Calculated properties

## B substituting for Ta in amorphous Ta₄N₅, averaged over sites
PBEsol on r2SCAN geometries results
remark: not checked against measurements; a learned potential made the glass; some hops differ from the host atom's; only 2 sites gave a value; sites were chosen for an easy hop of the host's atom
binding energy to a neighboring Ta vacancy (positive = attractive): -0.15 eV
ΔQ relative to Ta self-diffusion (ΔE_m − E_b, vacancy mechanism, E_b > 0 for attraction): -0.14 eV

## K substituting for Ta in amorphous Ta₂N, averaged over sites
PBEsol on r2SCAN geometries results
remark: not checked against measurements; a learned potential made the glass; some hops differ from the host atom's; only 1 site gave a value; sites were chosen for an easy hop of the host's atom
binding energy to a neighboring Ta vacancy (positive = attractive): 2.70 eV